cubic BAs [F-43m], interstitial Hf, in the lowest form on its migration path; DD-r2SCAN (remark: not checked against measurements); relaxation volume of the defect with charge 0 27.7 Å3